HSE06 hybrid DFT gives trigonal Hf₂VN₃ (space group P-3m1, No. 164) (remark: doubtful) a N(E) within ~0.2 eV of EF of 0.352 states/eV per atom.
DFT (PBEsol) gives orthorhombic ScHfNi (space group Pnma, No. 62) a N(E) within ~0.4 eV of EF of 0.764 states/eV per atom, a Voigt–Reuss–Hill shear modulus of 39.27 GPa, an isotropic Young's modulus in the Voigt–Reuss–Hill (VRH) scheme of 105.2 GPa, a Poisson's ratio (Hill) of 0.339, a longitudinal sound speed in the polycrystalline material of 4.317 km/s and a shear sound speed (polycrystalline) of 2.128 km/s.
DFT (PBEsol) predicts that a substitutional Mn impurity at the Si site in A15 trimolybdenum silicide (site fraction 1/8) has a N(E) within ~0.4 eV of EF of 0.534 states/eV per atom, a spin polarization near the Fermi level of -3.25 %, a M_tot per cell of 2.966 μ_B and a maximum atom-resolved spin moment of 2.620 μ_B.
DFT (PBEsol) gives monoclinic Co₃In₂O₈ (space group C2/m, No. 12) a longitudinal sound speed in the polycrystalline material of 6.561 km/s, a shear sound speed (polycrystalline) of 3.242 km/s and a ΘD (elastic) of 497.0 K.
DFT (PBEsol) predicts that HfNb2N (space group P4/nmm) has a N(E) within ~0.2 eV of EF of 0.790 states/eV per atom, a Voigt–Reuss–Hill shear modulus of 64.80 GPa, an isotropic Young's modulus in the Voigt–Reuss–Hill (VRH) scheme of 176.3 GPa, an elastic modulus C11 of 290.0 GPa, an elastic modulus C12 of 166.7 GPa and an elastic modulus C13 of 163.3 GPa.
HISS predicts that trigonal Cd₆STe₅ (space group P3m1, No. 156) has a calculated widest band gap in the vicinity of the Fermi level of 1.515 eV and a calculated HOMO-LUMO gap of 1.515 eV.
HISS predicts that a slab cut parallel to the (001) plane of ordered Ta₀.₈Nb₀.₂C (thickness of about 9 Å, with substitution of the outermost Ta by Hf) has a calculated VBM–CBM gap of 0.00 eV.
mBEEF predicts that hexagonal UPt₃ (0001) (space group P6₃/mmc, No. 194) (t_film = 5.0 Å) has a total magnetic moment per atom of 0.39 Bohr magnetons per atom.